DFT results

We ran r2SCAN+rVV10 shifted to the HSE06 gap on Cs3SiTe3 (C2/m) and found that its refractive index n (λ → ∞) is 2.17, its clamped-ion dielectric permittivity ε(∞) is 4.72, its index of refraction n for 589 nm light is 2.34, its zero-frequency electronic birefringence Δn(0) is 0.078, its birefringence Δn at 589 nm is 0.084 and its photon energy hν at the 1 per micron onset of direct absorption is 2.80 eV.
We ran r2SCAN+rVV10 on PY$_{3}$ (Pnma, No. 62) and found that its formation enthalpy is -0.88 eV atom⁻¹.